According to AM05, TaMo$_5$ [P2/m] has an electronic DOS in a window of about ±0.2 eV centered on the Fermi energy of 0.506 states/eV per atom.
According to LDA (VWN), YScNb$_2$Ge$_2$ [P4mm] has an electronic DOS in a window of about ±0.2 eV centered on the Fermi energy of 1.071 states/eV per atom.
At the HSE06 level, SrSi$_2$ (strontium disilicide) [P$\bar{3}$m1] shows an electronic DOS in a window of about ±0.2 eV centered on the Fermi energy of 0.144 states/eV per atom.
According to SCAN, BaSr [Pm-3m] has an electronic DOS in a window of about ±0.2 eV centered on the Fermi energy of 1.415 states/eV per atom and an average band velocity magnitude at E$_F$ of 2.723 10⁵ m/s.
At the HSE12+SOC level, B19 WIr [Pmma] shows an electronic DOS in a window of about ±0.2 eV centered on the Fermi energy of 0.437 states/eV per atom and an average band velocity magnitude at E$_F$ of 6.404 10⁵ m/s.
At the LDA (VWN) level, Sc3Ni2Hg [P4/mmm] shows an electronic DOS in a window of about ±0.2 eV centered on the Fermi energy of 0.702 states/eV per atom.
According to HSE12s, In$_7$Sb$_2$ [P$\bar{3}$1m] (remark: doubtful) has an electronic DOS in a window of about ±0.2 eV centered on the Fermi energy of 0.419 states/eV per atom.
According to r2SCAN, Ba$_2$TaSnO$_6$ [P4/mmm] (pressure: 12 GPa) has an electronic DOS in a window of about ±0.2 eV centered on the Fermi energy of 0.288 states/eV per atom.
At the PBEsol level, SrCaCd2 [Amm2] shows an electronic DOS in a window of about ±0.2 eV centered on the Fermi energy of 0.914 states/eV per atom, an average band velocity magnitude at E$_F$ of 3.907 10⁵ m/s, an arithmetic mean of the Voigt and Reuss shear moduli of 11.68 GPa, a VRH Young's modulus of 30.80 GPa, a Drude plasma energy ħω_p averaged over directions of 4.093 eV and a product of resistivity and electron mean free path, averaged over directions of 14.92 10⁻¹⁶ Ω m².
At the PBEsol level, CaLaCu$_2$As$_2$ [P$\bar{3}$m1] shows an electronic DOS in a window of about ±0.2 eV centered on the Fermi energy of 0.330 states/eV per atom, an arithmetic mean of the Voigt and Reuss shear moduli of 50.90 GPa, a VRH Young's modulus of 126.2 GPa, a single-crystal elastic constant C11 of 180.8 GPa, a single-crystal elastic constant C12 of 57.63 GPa and a single-crystal elastic constant C13 of 43.91 GPa.
According to PBEsol, ZnPb$_2$Se$_3$ [P$\bar{3}$m1] has an electronic DOS in a window of about ±0.2 eV centered on the Fermi energy of 0.027 states/eV per atom, an arithmetic mean of the Voigt and Reuss shear moduli of 15.63 GPa, a VRH Young's modulus of 43.18 GPa, a single-crystal elastic constant C11 of 73.60 GPa, a single-crystal elastic constant C12 of 55.72 GPa and a single-crystal elastic constant C13 of 49.39 GPa.
According to LAK, W2Rh2CuAl3 [P4mm] has an electronic DOS in a window of about ±0.2 eV centered on the Fermi energy of 0.495 states/eV per atom.
According to PBEsol, CaVO$_2$ [R$\bar{3}$m] (remark: not the ground state) has an electronic DOS in a window of about ±0.2 eV centered on the Fermi energy of 0.793 states/eV per atom, an average band velocity magnitude at E$_F$ of 1.263 10⁵ m/s, an electron spin polarization in an energy window around E$_F$ of 77.82 % and a largest atomic spin magnetic moment of 2.040 μB.
At the HSE06 level, CoPt2NiSi2 [R3m] (+1.5% biaxial strain in the (0001) plane, other dimensions held) shows an electronic DOS in a window of about ±0.2 eV centered on the Fermi energy of 0.221 states/eV per atom, a strain energy per atom of 9.525 meV/atom and a mean in-plane stress σ$_∥$ (positive = tensile) of 7.262 GPa.
According to HSE06, Ag$_2$Cu$_3$Ge [R$\bar{3}$m] has an electronic DOS in a window of about ±0.2 eV centered on the Fermi energy of 0.272 states/eV per atom.
According to rMS-RPBEl, Ca3InO [Pm-3m] has an electronic DOS in a window of about ±0.2 eV centered on the Fermi energy of 0.652 states/eV per atom.